Simulation summary

Calculations on CHCNH₂ adsorbed on the Al/Cu-terminated (001) surface of η2-CuAl, indexed with b < c < a with r2SCAN+rVV10//rev-vdW-DF2 (remark: the same calculation in rev-vdW-DF2 missed its lab check) yield a surface binding energy of the adsorbate, E_b (negative if bound) of -2.66 eV and a formation energy E_f with respect to gaseous CH₄, NH₃ and H₂ of 2.92 eV.
Calculations on zinc blende ZnS with Cd on 25% of the cation sites (stress-free, one quasi-random Zn36Cd12S48 cell) with r2SCAN+rVV10 yield a volume per cation of 41.27 Å^3.
Calculations on an O atom (bonded to 1 In and 2 Ga; 2.92 Å from the defect) at interstitial H (charge -1; as H on metal; nearest metals In at 1.8 Å, Ga at 2.5 Å, Ga at 2.8 Å, Ga at 2.9 Å and Ga at 3.0 Å) in a-In-Ga-O (cation ratio In:Ga = 2:1) with r2SCAN meta-GGA (remark: not checked against measurements; a learned potential made the glass; usually not the lowest form at this charge; includes a lasting rearrangement of the glass; without the cell's charged background, about 0.2 eV higher per unit of positive charge; with the core hole its sign may differ) yield an initial-state oxygen 1s core-electron binding energy minus its mean value in the film without defects of 0.11 eV and an O 1s BE shift (initial state only, same atom, defective minus pristine) of -0.15 eV.
With PBEsol ΔSCF on r2SCAN geometries, we obtain for a pair made of fluorine substituting for oxygen and titanium substituting for zirconium (F_O–Ti_Zr) in monoclinic ZrO₂ (charge +1, on the O site with 3 Zr at 2.05 to 2.16 Å, atom: F with 1 Ti at 2.14 Å, 2 Zr at 2.21 to 2.30 Å and 5 O at 2.48 to 2.75 Å, part of the defect) (remark: such values missed their lab check, which had only other elements) a F 1s XPS chemical shift vs. F on the O site (q = +1) of -0.47 eV.